DFT results

## BaCu3O4 (space group Cmmm), double counting: fixed, bands: r2scan, kelvin: 600
r2SCAN+DMFT at 600 K with a fixed double counting, paramagnetic results
gap in the paramagnetic DMFT spectral function: 0.0 eV
largest long-time local moment (z component, paramagnetic DMFT): 0.54 μB
maximum instantaneous local moment along a single axis (DMFT): 0.85 μB

## protoenstatite (magnesium metasilicate)
diffusion Monte Carlo on cohesion (with LDA's fixed nodes, against r2SCAN) results
ΔE_coh (DMC − DFT): 0.03 eV atom⁻¹

## monoclinic Co2GeSi (space group P21, no. 4)
PBEsol+DMFT at 600 K with a fixed double counting, paramagnetic results
gap in the paramagnetic DMFT spectral function: 0.0 eV
DMFT mass renormalization: 1.36
DMFT-calculated electronic heat capacity coefficient per f.u.: 2.6 mJ/(mol K²)
maximum instantaneous local moment along a single axis (DMFT): 1.34 μB
largest long-time local moment (z component, paramagnetic DMFT): 0.10 μB

## γ-Ti3O5 (space group C2/c), (31-4) surface
r²SCAN results
work function: 4.12 eV

## orthorhombic lanthanum yttrium oxide
the RPA on the bulk modulus (on r2SCAN's orbitals) results
B0 (RPA): 147.3 GPa

## half-Heusler ScPtSb
r2SCAN+rVV10 results
magnetization M: 0.00 μ_B/atom

## triclinic LiV(PO4)(OH) (space group P-1, no. 2)
r2SCAN+U+rVV10 results
magnetization M: 0.22 μ_B/atom

## cubic Ga4As3N (space group P-43m, no. 215)
r²SCAN results
density ρ: 5.54 g/cm^3
energy relative to the most stable decomposition products: 221 meV atom⁻¹
crystal binding energy relative to isolated atoms: 3.38 eV atom⁻¹
DOS at EF: 0.05 per eV per atom

## Os5AlSi4 (space group P4/mmm)
r²SCAN results
magnetization M: 0.00 μ_B/atom

## tetragonal Ba3HfNb4O15 (space group P4bm, no. 100)
r2SCAN+rVV10 results
enthalpy of formation: -3.27 eV atom⁻¹

## monoclinic NiGeO2(10-1) surface (space group P21, no. 4)
r2SCAN+U results
surface energy per unit area: 0.58 J m-2

## orthorhombic Mg3WN4 (space group Pmn21, no. 31)
r²SCAN results
shear modulus: 62 GPa
Young modulus: 160 GPa

## hexagonal La3NiAlS7 (space group P63, no. 173)
r²SCAN results
bulk modulus B: 59 GPa

## monoclinic ZnZr6N3 (space group P21/m, no. 11)
r²SCAN results
V/N: 16.0 Å^3/atom

## rhombohedral TiVH4 (space group R-3m, no. 166)
r²SCAN results
shear modulus: 59 GPa
Young modulus: 153 GPa

## hexagonal YCo3B2 (space group P6/mmm, no. 191)
r2SCAN+DMFT at 600 K with a fixed double counting results
magnetic-ion PDOS normalized to the total DOS at the poorer DMFT gap edge (0 when the gap is absent or determined by a wide band): 0.00 %
average long-lived magnetic moment of the Co atoms from DMFT: 0.14 μB

## tetragonal Ca8As5Br (space group I-4, no. 82)
r2SCAN+rVV10 results
density ρ: 3.62 g/cm^3
energy relative to the most stable decomposition products: -12 meV atom⁻¹
crystal binding energy relative to isolated atoms: 3.98 eV atom⁻¹

## triclinic Rb2BaCl6 (space group P-1, no. 2)
r2SCAN+rVV10 results
V/N: 31.0 Å^3/atom

## tetragonal ThRuSi3 (space group I4mm, no. 107)
r²SCAN results
enthalpy of formation: -0.75 eV atom⁻¹

## Zr5BN4 (space group I4/m), (001) surface
r²SCAN results
surface energy per unit area: 1.61 J m-2

## orthorhombic Ba2Ni3N2 (space group Aea2, no. 41)
r²SCAN results
V/N: 19.3 Å^3/atom

## monoclinic Na6Ti2O7 (space group P2/c, no. 13)
r²SCAN results
V/N: 14.0 Å^3/atom

## hexagonal Hf3Se4(12-31) surface (space group P63/m, no. 176)
r²SCAN results
work function: 4.16 eV

## ReNi (space group P4/mmm)
r²SCAN results
calculated band gap: 0.00 eV